[PBEsol on HSE06 geometries] monoclinic hafnium dioxide (P2_1/c, No. 14), complex of a calcium atom occupying a hafnium lattice site and a fluorine atom occupying an oxygen lattice site, charge 0, spin 1/2, on the O site with 3 Hf at a mean 2.08 Å, about C1 symmetry, nucleus: Hf with 7 O at 2.04 to 2.24 Å, 3.19 Å from the atom with the most spin (remark: this charge is never the stable one): net spin on the atom (in its Voronoi cell) = -0.003 electrons
[DFT-HSE06] 4H-SiC (P63mc), P on C's site next to Sc on Si's site, 4H polytype, charge +1, spin 1/2, on the quasi-cubic site of C and the quasi-cubic site of Si, about Cs symmetry, nucleus: Si with 4 C at 1.84 to 1.94 Å, 1.91 Å from the atom with the most spin: net spin on the atom (in its Voronoi cell) = 0.004 electrons, net s spin on the atom (in its PAW sphere) = -0.002 electrons, net p spin on the atom (in its PAW sphere) = -0.007 electrons, net d spin on the atom (in its PAW sphere) = 0.008 electrons